First-principles data

Rb3Y3ZrTe8 (R-3m); r2SCAN+rVV10; ΔE_hull: 24 meV/atom; atomisation energy per atom: 4.28 eV/atom; mass per unit volume: 4.75 g/cc; formation energy with SOC: -1.508 eV/atom